r²SCAN run on monoclinic Mg2CuInSe4 (Cm), neutral Se vacancy (next to 1 In and 3 Mg), relative to the pure elements, supercell of 32 atoms finished: E_f = 3.5 eV
HSE run on perovskite ScVO3(001) surface, slab thickness = 5.0 Å finished: magnetization M = 0.4 μB per atom